DFT results

## α-Bi2Te3, Te-site Sb, Wyckoff position 6c, coordinated by 3 Bi and 2 Te at 3.36 Å on average
DD-RSH-CAM + a hydrogenic model with r2SCAN's band mass results
remark: spin-orbit coupling matters here, and is left out; this method missed its lab check
(-/0) level relative to the valence band maximum: 0.00 eV
(-/0) level's depth below the conduction band minimum: 0.70 eV

## bare Ir(111), ordered monolayer of the carboxylic acid C5H10O2 (R-COOH → RCOO* + ½ H2, R = butyl), 3.93 molecules per nm², 1 per cell
optB88-vdW on rev-vdW-DF2 geometries results
remark: not checked against measurements; noisy by about 0.05 eV
surface work function prior to functionalisation: 5.77 eV

## Ag (Fm-3m), Pt on Ag's site at the 1/2⟨110⟩ edge dislocation, 1/2⟨110⟩(111) slip system, dislocation line along ⟨112⟩, one defect every 9.9 Å along the dislocation
PBEsol results
d_NN(Pt) in the bulk: 2.84 Å
Löwdin charge of Pt in the bulk: -0.27 e

## amorphous In-Ga-Zn oxide (In:Ga:Zn = 2:1:3), O atom (bonded to 3 In and 1 Zn; 3.86 Å from the defect) at interstitial H (charge -1; as H on metal; nearest metals Zn at 1.9 Å, In at 1.9 Å, Zn at 2.1 Å, Zn at 2.2 Å and In at 3.4 Å)
r2SCAN results
remark: such values missed their lab check; a learned potential made the glass; usually not the lowest form at this charge; includes a lasting rearrangement of the glass
oxygen-17 quadrupolar coupling C_Q: 2.64 MHz
η (EFG): 0.32

## gas-phase abstraction Co(EtCp)2 + CH3 → Co(cyclo[C(CHCH3)CHCHCHCH])(EtCp) + CH4
ωB97M-V//ωB97X-D3(BJ) results
Eckart tunnelling correction κ for the highest-energy TS at 100 °C: 4.8
Eckart tunnelling correction κ for the highest-energy TS at 200 °C: 2.6
Eckart tunnelling correction κ for the highest-energy TS at 300 °C: 1.9
Eckart tunnelling correction κ for the highest-energy TS at 400 °C: 1.6

## aqueous cleavage of the Hf-O bond of Hf(OH)3-OZr(OH)3 (a cluster model of doped or mixed HfO2) by H3PO4, extra explicit waters: 3, etchant: 1 M, path: new group binds to the metal first
ωB97M-V/SMD//B3LYP-D4 results
remark: this method missed its lab check; the metal has fewer neighbors than in many solids, so may react far more easily than its film; the metal may hold too few waters; ωB97M-V's barriers on metals are below measured ones; forms with a further bridge, which can be much lower, were left out
electronic part (gas phase) of the Gibbs activation barrier at 25 °C: 160.8 kJ/mol
continuum solvation contribution to the Gibbs energy of activation at 25 °C: -107.0 kJ/mol
zero-point energy contribution to the Gibbs free energy of activation at 25 °C: 3.2 kJ/mol
thermal enthalpy term in the activation free energy at 25 °C: -2.6 kJ/mol
-TΔS term in the Gibbs free energy barrier at 25 °C: 4.6 kJ/mol

## a-InGaZnO (In:Ga:Zn = 1:1:2), O atom (bonded to 1 In and 3 Zn; 3.91 Å from the defect) at interstitial H (charge -1; as a hydroxyl; nearest metals Zn at 2.4 Å, Zn at 2.5 Å, Zn at 2.6 Å, Zn at 2.7 Å and In at 2.8 Å)
r2SCAN results
remark: not checked against measurements; a learned potential made the glass; it may ionize in a larger cell; metals trap two of the electrons, and in HSE06 such forms are almost never as stable as charge +1; without the cell's charged background, about 0.2 eV higher per unit of positive charge; with the core hole its sign may differ
initial-state chemical shift of the O 1s binding energy from its mean in the defect-free film: -0.26 eV
initial-state O 1s core-level binding energy shift relative to the same atom in the defect-free structure: 0.02 eV

## amorphous gallium-zinc oxide (2:1 Ga:Zn), Zn atom (bonded to 4 O; 3.76 Å from the defect) at an O vacancy holding one H (charge +1; as H on metal; the missing O was bonded to 3 Ga; nearest metals Ga at 1.8 Å, Ga at 1.9 Å, Ga at 2.9 Å, Ga at 3.5 Å and Zn at 3.5 Å)
LAK on r2SCAN geometries results
remark: such values missed their lab check; a learned potential made the glass
⁶⁷Zn NMR quadrupolar coupling parameter C_Q: -30.8 MHz

## Ge on Si's site near the interface of pseudomorphic Si0.5Ge0.5 on Si(001), 2.0 Å into the Si from interface 1, at a site bonded to 4 Si, Fermi level at the VBM of Si0.5Ge0.5, against Ge and Si
HSE06 results
remark: one site in one model; not checked against measurements
formation energy, charge state 0: 0.03 eV

## aqueous cleavage of the Si-C bond of Si(OH)2F-CH2SiH3 (a cluster model of SiC or SiCO) by water (helped by NH3), associative attack at 1 molar etchant, with 3 more water molecules included explicitly
ωB97M-V/SMD//B3LYP-D4 results
remark: this method missed its lab check
Gibbs free energy of the reactant complex relative to the separated reactants at 25 °C: 15.5 kJ/mol
G_rel of the Si–O bond-forming, H-transfer transition state TS1 (25 °C, zero at separated reactants): 49.2 kJ/mol
ΔG of the adduct intermediate with respect to the separate reactants at 25 °C: 30.4 kJ/mol
ΔG_TS2 relative to the free reactants (Si-C breaking with H transfer, T = 25 °C): 127.7 kJ/mol
relative Gibbs energy of the post-reaction complex (25 °C, separated reactants as zero): -68.5 kJ/mol

## Si, complex of Se at a substitutional site and In at a substitutional site, most stable geometry for each charge state
DD-r2SCAN results
(0/+) level relative to the valence band maximum: 0.84 eV
rate of change with pressure of E_T − E_V for the (+1/0) level: -4 meV/GPa
d[E_C − ε(+1/0)]/dP: -13 meV/GPa

## C replacing O, plus added H, near the interface of an amorphous HfO2 layer on amorphous In3GaZn2O8, z = 0.5 Å into amorphous In3GaZn2O8, with z = 0 at interface 1
HSE06 results
remark: one site in one model; this method missed its lab check
isotropic C-13 hyperfine coupling of the atom with the most spin at charge state 0: 62.7 MHz

## α-quartz SiO2, complex of Si-site Ge and Si-site C, most stable geometry for each charge state
DD-r2SCAN results
remark: not checked against measurements
algebraically smallest eigenvalue of P_ij, the elastic dipole tensor, in the 0 charge state (positive if the crystal expands): -9.6 eV
intermediate principal elastic dipole component, charge 0 (sign convention: positive = expansive): -7.1 eV
P_1 in the 0 charge state (elastic dipole principal values ordered P_1 ≥ P_2 ≥ P_3, positive for dilatation of the crystal): -2.8 eV

## MgO (Fm-3m), N on O's site next to N on O's site, charge +3, spin 1/2, about C2v symmetry, nucleus: O with 6 Mg at 2.08 to 2.20 Å, 3.03 Å from the atom with the most spin, mean of 4 alike
r2SCAN on HSE06 geometries results
remark: in a test radical the isotropic part was over 25% off the all-electron value
a_iso(¹⁷O): -4.22 MHz
anisotropic ¹⁷O hyperfine coupling constant b (A∥ = a + 2b): -1.67 MHz

## baddeleyite (ZrO2), Zr-site Ga, spin magnetic moments of 3 and 2 μB in charge states +2 and +1, respectively
r2SCAN results
remark: the same atoms are lower as another defect; one charge would lose its carrier to a band; the host also self-traps holes; such energies were too low in their lab check
vertical absorption energy for exciting a valence band electron to the defect at charge +2: 0.42 eV

## Rh(CH2CHCH2)(CO)2 adsorbed on Rh(100)
detailed balance with unit sticking on optB88-vdW//rev-vdW-DF2 results
remark: the same calculation in rev-vdW-DF2 missed its lab check on binding energies
base-10 logarithm of the desorption rate constant in s⁻¹ at 200 °C: -19.4
base-10 logarithm of the desorption rate constant in s⁻¹ at 300 °C: -12.7
base-10 logarithm of the desorption rate constant in s⁻¹ at 400 °C: -8.1